Mg3HfZr2Ir3Al3 [Imm2] by r²SCAN+D3(BJ)-ATM → energy of mixing from MgZrIrAl and MgHfIrAl in the F-43m structure -0.109 meV/atom